First-principles data

Q: What does LDA on r2SCAN+rVV10 geometries give for a shorted capacitor of polar (Pca21) Hf0.5Zr0.5O2 (111) between Ru(0001) electrodes (6 cation planes thick, ordered alloy, hcp Ru strained to fit the film, abrupt single-domain model, polarization counted from cubic fluorite, with W in place of all the outermost cations and 1 O added for each outermost cation at its top interface, polarized toward the top interface) (remark: the same calculation in HSE06 missed its lab check; the film became distorted at an interface)?
A: The electron injection barrier at the electrode from which the polarization points away is 1.47 eV, the n-type Schottky barrier with polarisation pointing towards the interface is 1.17 eV, the hole Schottky barrier height with polarization pointing away from the interface is 2.57 eV and the p-type Schottky barrier with polarisation pointing towards the interface is 2.87 eV.

Task: estimate the harmonic transition-state theory on r2SCAN+rVV10//rev-vdW-DF2 result for the reaction SiBr* + H* → HBr* + Si* on Si-terminated NbSi2(10-12) (remark: the same calculation in rev-vdW-DF2 missed its lab check on barriers; the saddle has no imaginary mode on a rigid slab).
Answer: 200 °C forward rate constant per site at unit coverages, log10(k/s⁻¹) -8.3, 300 °C forward rate constant per site at unit coverages, log10(k/s⁻¹) -4.6, 400 °C forward rate constant per site at unit coverages, log10(k/s⁻¹) -1.9 and log10 of the reverse reaction rate per site in s⁻¹ at unit coverages and 300 °C 9.9

Task: estimate the DD-RSH-CAM result for substitutional Ru on the Ti site in tetragonal PbTiO3 (space group P4mm, No. 99) (remark: a charge may not be stable; a further charge may be stable).
Answer: lower end of the stable charge-state range -4 e

Q: What does r2SCAN+rVV10 give for one N2 molecule in hydrogenated amorphous carbon with 36 atomic percent hydrogen (simulated as C96H54) (most stable site in a single supercell, center 2.33 Å from the nearest unperturbed host atom, shortest guest–host distance d(N–H) = 2.41 Å, static) (remark: the glass is a bond-switching model; for the intact gas, which may also react with the glass)?
A: The rigid-host harmonic ω_max of the guest is 2470 cm-1, the guest harm. vib. freq. (2nd highest, glass fixed) is 180 cm-1, the 3rd highest harmonic normal-mode frequency of the gas species with the glass network fixed is 160 cm-1, the 4th highest harmonic vibrational wavenumber of the guest in the rigid glass is 130 cm-1, the 5th highest harmonic vibrational wavenumber of the guest in the rigid glass is 110 cm-1 and the 6th highest harmonic vibrational wavenumber of the guest in the rigid glass is 60 cm-1.